reaction WOF4* + Al* → WOF3* + AlF* on the W(110) surface by harmonic transition-state theory on r2SCAN+rVV10//rev-vdW-DF2 (remark: the same calculation in rev-vdW-DF2 missed its lab check on barriers; the path may rise further; only an estimate, as no saddle converged) => log10 of the forward rate constant in s⁻¹ at 200 °C, per site at unit coverages 12.6, log10 of the forward rate constant in s⁻¹ at 300 °C, per site at unit coverages 12.6, log10 of the forward rate constant in s⁻¹ at 400 °C, per site at unit coverages 12.7, log10(k_rev/s⁻¹) at 300 °C, per site at unit coverages -1.9
H–Ge(100)(2×1) with one Ge–H bond per dimer atom, band of the Ge-H stretch of GeH bonded to three Ge (3 modes per cell) at the reacting site after the step Ge-H* + Hf(NMe2)4 → Ge-Hf(NMe2)3* + HNMe2, 1.3 nm² per periodic cell by PBEsol (remark: the product may have lower forms) => intensity-weighted mean harmonic frequency 1963 cm⁻¹
gaseous CF3OCH3, name: methyl trifluoromethyl ether by ωB97X-D3(BJ) => net Hirshfeld charge on the CH3 fragment 0.16 e, Hirshfeld charge q(O) -0.17 e, Hirshfeld charge of the C atom with no attached H 0.27 e, lowest F Hirshfeld atomic charge -0.09 e, highest Hirshfeld charge on any F atom -0.08 e
Hf-doped rutile TiO2 (5 Hf replacing Ti in 8 formula units), one special quasirandom structure, stress-free, Imm2 symmetry, parent rutile axes with a ≤ b by LDA (remark: not checked against measurements) => cell length a 4.718 Å, b-axis lattice constant 4.718 Å, lattice constant c 3.090 Å, volume per formula unit 34.40 Å³, greatest deviation of any interaxial angle from 90° 0.6 deg
aqueous cleavage of the Si-O bond of Si(OSiH3)2(SiH3)-OSiH3 (a cluster model of silicon's native oxide) by HF, 3 additional explicit water molecules, 1 M etchant, associative mechanism by LC-ωPBE-D3(BJ)/SMD//B3LYP-D4 (remark: this method missed its lab check) => free energy of activation ΔG_act (25 °C, max. rise from reactants or any prior minimum) 60.6 kJ/mol, lg(k/s⁻¹) per bond from Eyring theory at 25 °C and c(etchant) = 1 mol/L 2.2
loss of one O atom from adsorbed OSiO to the surface, forming SiO* and O*, on Si-terminated TiSi2 (C54) (111) by harmonic transition-state theory on RPBE//rev-vdW-DF2 (remark: the surface itself rearranges) => log10 of the forward rate coefficient in s⁻¹ at 200 °C 6.2, log10 of the forward rate coefficient in s⁻¹ at 300 °C 7.4, log10 of the forward rate coefficient in s⁻¹ at 400 °C 8.2
reaction Ta((CH3)3CNH)(NH)* + H* → Ta(NH)* + (CH3)3CNH2* on N-terminated ε-TaN(10-11) by optB88-vdW//rev-vdW-DF2 (remark: the same calculation in rev-vdW-DF2 missed its lab check; the saddle is only one stage's, and another may be higher; DFT didn't follow the whole path) => ETS − EIS, with the reactants adsorbed separately as the initial state 2.92 eV
Ni2Al3 (P-3m1), random substitution of nickel by aluminum, concentration 8% on the nickel sublattice, 3.0 per 100 sites overall by PBEsol => typical dNN(Ni–Ni) 2.72 Å, typical interatomic distance from nickel to the closest aluminum atom 2.41 Å, typical dNN(Al–Al) 2.68 Å
electron-attachment-induced fragmentation of vapor-phase SnClBr into SnBr⁻ and neutral Cl by PBE0-D3(BJ)//ωB97X-D3(BJ) (remark: not checked against measurements) => 0 K thermochemical limit for the reaction 2.44 eV
gas-phase DEA pathway from CF3CN to the fragment anion CN⁻ and its neutral counterpart CF3, parent molecule: trifluoroacetonitrile by B2GP-PLYP-D3(BJ)//ωB97X-D3(BJ) (remark: not checked against measurements) => 0 K thermochemical limit for the reaction 0.92 eV
CH3CH2CH2(a) → CH3CH2CH(a) + H(a) on the Al-terminated (001) face of θ-CuAl2 by harmonic transition-state theory on RPBE//rev-vdW-DF2 => log10 of the forward rate coefficient in s⁻¹ at 200 °C -3.4, log10 of the forward rate coefficient in s⁻¹ at 300 °C -0.5, log10 of the forward rate coefficient in s⁻¹ at 400 °C 1.5, log10(k_rev/s⁻¹) at 300 °C, per site at unit coverages 0.6
O-deficient orthorhombic Pca2_1 Hf0.5Zr0.5O2 with uncompensated vacancies on 3.12% of the O sites, relaxed lattice parameters and positions (zero stress), one Hf16Zr16O62 SQS, no configurational averaging by HSE06 (remark: not checked against measurements) => bulk modulus K (VRH) 209 GPa, shear modulus G (VRH) 112 GPa
amorphous oxide with a metal composition of In:Ga:Zn = 1:1:4, In atom (bonded to 5 O; 3.67 Å from the defect) at interstitial H (charge -1; as H on metal; nearest metals Zn at 1.7 Å, In at 1.8 Å, Zn at 2.6 Å, Ga at 3.2 Å and Zn at 3.2 Å) by r2SCAN (remark: such values missed their lab check, which had only other elements; a learned potential made the glass; usually not the lowest form at this charge) => ¹¹⁵In quadrupolar coupling constant C_Q -273 MHz, ηQ 0.66
gaseous Ta(O)H⁺, cation of: hydridooxotantalum by ωB97M-V//ωB97X-D3(BJ) (remark: a ground state's spin is unsure) => spin multiplicity of the lowest electronic state 2
O at the Σ7 (321)[-111] symmetric tilt grain boundary in bcc Mo, interstitial, 1.08 solute atoms per nm² by r2SCAN => closest O-Mo approach 2.06 Å, Bader charge of the O solute -1.23 e, expansion normal to the boundary relative to the clean boundary 0.06 Å
zinc blende BN, C replacing B (CB), defects of charge +1 at 1 × 10²⁰ cm⁻³, no scattering by free electrons or holes by HSE06 (partly with r2SCAN force constants) + T-matrix and Boltzmann transport (remark: the same calculation in r2SCAN missed its lab check on dopants that give free carriers) => lattice thermal conductivity at 300 K with defect scattering from the mass difference only 902 W m⁻¹ K⁻¹